[GLLB-SC] GaAlP2 (R3m): average electron effective mass = 0.28 m_0
[r²SCAN] K3TaO8 (I-42m): average electron effective mass = 1.55 m_0